Calculated properties

Calculations on Ti₂CuPd₅ (space group I4/mmm) (biaxial ε_∥ = -3.6%, (001) plane) with HSEsol yield a net moment of 0.2 μB per atom.